Crystal, Case, Functional, Remark, Result
BH3 adsorbed on Rh(111) precovered with 7.0 Cl per nm², 1.01 nm² cell, rev-vdW-DF2, -, net adsorbate charge (Bader partitioning of the electron density) 0.07 e; work-function difference between the surface with and without the adsorbate 0.10 eV; upper end of the adsorbate's harmonic vibrational spectrum 2494 cm^-1
OH adsorbed on Ir(111) already carrying 9.7 O adatoms per square nanometre, 1.03 nm² cell, rev-vdW-DF2, "the layer rearranges into a higher form than its reference, and a lower one may exist; the search may have missed a lower arrangement of the layer", net adsorbate charge (Bader partitioning of the electron density) -0.36 e; work-function difference between the surface with and without the adsorbate 0.03 eV; upper end of the adsorbate's harmonic vibrational spectrum 3585 cm^-1
"HfCp2Me2 adsorbed on Ru(0001), with a quarter layer of O in hcp hollows (2×2)", "coverage 0.99 per nm², intact", r²SCAN+rVV10, "at best metastable, as a reacted form is lower in r2SCAN+rVV10", Bader net charge on the adsorbed molecule or its fragments 0.30 e; ΔΦ_ads -1.84 eV
Mo(CH2CHCH2)Cp(CO)2 adsorbed on Mo(110) precovered with 1.7 CH2CHCH2 per nm², 1.75 nm² cell, rev-vdW-DF2, an adsorbed state may be short-lived, net adsorbate charge (Bader partitioning of the electron density) -2.80 e; work-function difference between the surface with and without the adsorbate -0.39 eV; upper end of the adsorbate's harmonic vibrational spectrum 3158 cm^-1
HNEt2 adsorbed on amorphous Al2O3 with 7.2 OH per nm², "coverage 0.90 per nm², intact", r²SCAN+rVV10, "one small patch, and a learned potential made the glass; the surface is metastable, as it has a lower form", Bader net charge on the adsorbed molecule or its fragments 0.02 e; ΔE_vac on adsorption -0.76 eV
adsorbed ClF3 on 4H-SiC(0001):H with every surface Si site bearing one H, "coverage 1.02 per nm², intact", r²SCAN+rVV10, "at best metastable, as a reacted form is lower in r2SCAN+rVV10", Bader net charge on the adsorbed molecule or its fragments -0.10 e; ΔE_vac on adsorption 0.44 eV
"1,3-dimethylimidazol-2-ylidene adsorbed on α-cristobalite SiO2(101) with 2.4 OSiMe3 and 2.4 OH per nm²", "coverage 0.61 per nm², intact", r²SCAN+rVV10, "distant slab atoms move, so it may depend on the cell's size; one of several forms of this termination", Bader net charge on the adsorbed molecule or its fragments 0.15 e; ΔE_vac on adsorption -0.66 eV
"CO adsorbed on TiN(111), with a full layer of NH in the places of the next N", "coverage 1.08 per nm², intact", r²SCAN+rVV10, an idealized termination; a bond of the surface opens, Bader net charge on the adsorbed molecule or its fragments 0.84 e; ΔΦ_ads 0.39 eV
Hf(NH2)Cl3 adsorbed on the Hf/N-terminated HfN(100) surface, -, rev-vdW-DF2, the program warned about an electronic state, "net adsorbate charge (Bader partitioning of the electron density) -0.85 e; adsorbate-induced work function change, one adsorbate per 1.03 nm² 0.36 eV; upper end of the adsorbate's harmonic vibrational spectrum 3423 cm^-1"
Al(CH3CH(CH2)CH3)3F/RuAl(100) (Al-terminated), -, rev-vdW-DF2, -, "net adsorbate charge (Bader partitioning of the electron density) -1.12 e; adsorbate-induced work function change, one adsorbate per 1.61 nm² 0.32 eV; upper end of the adsorbate's harmonic vibrational spectrum 2998 cm^-1"
"(benzene)(1,3-cyclohexadiene)ruthenium adsorbed on Si(100)-(2×1), with one OH and one H on each dimer, and every OH on the same side of the row", "coverage 0.85 per nm², intact", r²SCAN+rVV10, -, Bader net charge on the adsorbed molecule or its fragments 0.06 e; ΔE_vac on adsorption -0.62 eV
CH3O adsorbed on the Co/Si-terminated CoSi2(110) surface, -, rev-vdW-DF2, -, "net adsorbate charge (Bader partitioning of the electron density) -0.88 e; adsorbate-induced work function change, one adsorbate per 1.21 nm² -0.54 eV; upper end of the adsorbate's harmonic vibrational spectrum 3051 cm^-1"